Calculated properties

Crystal; System; Theory; Remark; BE(W 4f7/2) relative to the Fermi edge with single-line experimental calibration [eV]; W 4f7/2 core-level shift with respect to the substrate line [eV]
pristine W(110); "surface W atom (bonded to 10 W, and to O of the adsorbate; 0.1 Å above the adsorbate-free surface's top heavy atom; one of 2 alike) beside intact adsorbed tricarbonyl(2,3-dimethylbutadiene)ruthenium, areal coverage of 0.88 per square nanometer"; RPBE ΔSCF on r²SCAN+rVV10 geometries; "its lab check passed, but had no case like this; at best metastable, as a reacted form is lower"; 31.35; -0.04